Calculated properties

Calculations on gaseous MoCl5(NiPr2) (name: pentachloro(diisopropylamido)molybdenum) with ωB97M-V//ωB97X-D3(BJ) (remark: spin-contaminated; the ion is at best metastable) yield a cation energy change on optimisation from the neutral molecule's geometry (cation isomerises) of -0.66 eV.
Calculations on gaseous Zr(NHMe)(NMe2)3 (name: tris(dimethylamido)(methylamido)zirconium) with ωB97M-V//ωB97X-D3(BJ) yield a cation relaxation energy (E_relaxed − E_neutral geometry) of -0.68 eV.
With ωB97M-V//ωB97X-D3(BJ), we obtain for gaseous Cu(nacnac)(NCMe) (name: (acetonitrile)(N,N'-dimethyl-2,4-pentanediiminato)copper) a cation energy change on optimisation from the neutral molecule's geometry (cation isomerises) of -0.54 eV.
Calculations on gaseous Mo(CO)5(py) (name: pentacarbonyl(pyridine)molybdenum) with ωB97M-V//ωB97X-D3(BJ) yield a cation relaxation energy (E_relaxed − E_neutral geometry) of -0.33 eV and a negative-ion energy change on relaxing from the neutral's geometry of -0.15 eV.
Calculations on gaseous Cr(CO)4(NMe3) (name: tetracarbonyl(trimethylamine)chromium) with ωB97M-V//ωB97X-D3(BJ) (remark: a ground state's spin is unsure) yield a cation relaxation energy (E_relaxed − E_neutral geometry) of -0.61 eV.